Q: What does r²SCAN give for LaCoH<sub>5</sub> [Immm, #71] (at p = 2 GPa)?
A: The longest center-to-vertex distance in the H coordination polyhedron is 1.893 angstrom and the volume change is -2.269 %.

Q: What does HSE06+D3 give for n-decane (C<sub>10</sub>H<sub>22</sub>) (at p = 2 GPa)?
A: The longest center-to-vertex distance in the H coordination polyhedron is 1.095 angstrom and the volume change is -12.06 %.